Simulation summary

TiPd2 intermetallic (P6422)
functional: GGA-PBE
density: 9.30 g/cm³
energy above competing phases: 31 meV/atom
cohesive energy: 4.84 eV/atom
states at Fermi level: 1.04 per eV per atom

KMnVO4 (Cmcm)
functional: r²SCAN+U
density: 3.58 g/cm³